Task: estimate the r2SCAN-D4//ωB97X-D3(BJ) result for the gas-phase abstraction Ga(CH3)3 + CH3 → Ga(CH2)(CH3)2 + CH4.
Answer: H(products) − H(reactants) at 298 K -22.2 kJ/mol

Task: estimate the optB88-vdW//PBE0-D3(BJ) result for the gas-phase reaction cyclo[C(CH2CH3)(SiI3)CHCHCHCH] → cyclo[CHCHCHCHCI(CH2CH3)] + SiI2 (remark: not checked against measurements).
Answer: 298 K enthalpy of reaction 239.5 kJ/mol

Q: What does CCSD(T)//PBE0-D3(BJ) give for the gas-phase reaction Al(CH2CHCH2)(C2H5)2 → Al(C2H5)2 + CH2CHCH2 (remark: not checked against measurements; the program warned about an electronic state)?
A: The 298 K enthalpy of reaction is 288.8 kJ/mol.

Task: estimate the optB88-vdW//PBE0-D3(BJ) result for the gas-phase reaction CH3CHCHCCH → CH2CCHCCH + H2 (remark: not checked against measurements).
Answer: 298 K enthalpy of reaction 162.5 kJ/mol

Q: What does r2SCAN-D4//PBE0-D3(BJ) give for the gas-phase reaction Zn(iPr)2 + NH3 → Zn(iPr)(NH2) + C3H8 (remark: not checked against measurements)?
A: The molar enthalpy of reaction, Δ_rH_m, at 298 K is -58.0 kJ/mol.

Q: What does ωB97M-V//PBE0-D3(BJ) give for the gas-phase reaction YI3 + NH3 → YI2(NH2) + HI (remark: not checked against measurements)?
A: The molar enthalpy of reaction, Δ_rH_m, at 298 K is 93.6 kJ/mol, the ΔG<sub>r</sub> at 298 K and 1 bar is 90 kJ/mol, the ΔG<sub>r</sub> at 500 K and 1 bar is 86 kJ/mol and the ΔG<sub>r</sub> at 700 K and 1 bar is 82 kJ/mol.

Q: What does CCSD(T)//ωB97X-D3(BJ) give for the gas-phase abstraction reaction of H atoms with NbCl<sub>5</sub> to give NbCl<sub>4</sub> and HCl (remark: the same calculation in ωB97M-V missed its lab check on transition metals' reaction enthalpies)?
A: The H(products) − H(reactants) at 298 K is -151.4 kJ/mol.

Q: What does ωB97M-V//PBE0-D3(BJ) give for the gas-phase reaction Mo(CH2CHCH2)Cp(CO)2 → Mo(CH2CHCH2)(CO)2 + Cp (remark: not checked against measurements; a ground state's spin is unsure)?
A: The 298 K enthalpy of reaction is 478.8 kJ/mol.

Q: What does PBE0-D3(BJ)//ωB97X-D3(BJ) give for the formation of NiH(CH<sub>3</sub>)(CO)<sub>3</sub> from Ni(CO)<sub>3</sub> and CH<sub>4</sub> by gas-phase oxidative addition (remark: the same calculation in ωB97M-V missed its lab check on transition metals' reaction enthalpies; a species has a lower, rearranged form; the path may end in a higher isomer of the product)?
A: The H(products) − H(reactants) at 298 K is 133.3 kJ/mol.

Q: What does r2SCAN-D4//ωB97X-D3(BJ) give for the gas-phase reaction SiCl(CH3)3 + Si(OOH)(OSiH3)3 → Si(CH3)3(OOSi(OSiH3)3) + HCl (second reactant: a molecular model of a hydroperoxide; surface modeled: silica) (remark: not checked against measurements)?
A: The H(products) − H(reactants) at 298 K is -5.3 kJ/mol.

Q: What does ωB97M(2)//PBE0-D3(BJ) give for the gas-phase reaction cyclo[C(CH2CH3)CH2CH2CH2CH2CH] → cyclo[C(CHCH2)CH2CH2CH2CH2CH] + H2 (remark: not checked against measurements)?
A: The 298 K enthalpy of reaction is 117.4 kJ/mol.

Q: What does CCSD(T)//ωB97X-D3(BJ) give for the TiCl<sub>3</sub> + SiH<sub>3</sub>Cl abstraction channel of the gas-phase TiCl<sub>4</sub> + SiH<sub>3</sub> reaction (remark: the same calculation in ωB97M-V missed its lab check on transition metals' reaction enthalpies)?
A: The H(products) − H(reactants) at 298 K is -80.9 kJ/mol.

Task: estimate the PW6B95-D3(BJ)//ωB97X-D3(BJ) result for the gas-phase ligand exchange Ir(acac)(CO)2 + SiH3N(CH3)2 → Ir(N(CH3)2)(CO)2 + SiH3OC(CH3)(CHC(CH3)(O)) (acac: acetylacetonate) (remark: not checked against measurements).
Answer: H(products) − H(reactants) at 298 K 123.3 kJ/mol

Task: estimate the r2SCAN-D4//PBE0-D3(BJ) result for the gas-phase reaction Nb(CH3)3Cl2 → Nb(CH3)2Cl2 + CH3 (remark: not checked against measurements).
Answer: 298 K enthalpy of reaction 188.3 kJ/mol

Task: estimate the ωB97M(2)//PBE0-D3(BJ) result for the gas-phase reaction SnH3(NMe2) → SnH2 + HNMe2 (remark: not checked against measurements).
Answer: molar enthalpy of reaction, Δ_rH_m, at 298 K 70.1 kJ/mol

Task: estimate the r2SCAN-D4//ωB97X-D3(BJ) result for the gas-phase reaction HfCpCl3 + cyclo[OSiH2OSiH2OSiH2OSiH2] → Hf(OSiH2OSiH2OSiH2OSiH2Cl)CpCl2 (second reactant: a molecular model of a siloxane ring of four Si; surface modeled: silica) (remark: not checked against measurements).
Answer: H(products) − H(reactants) at 298 K 4.6 kJ/mol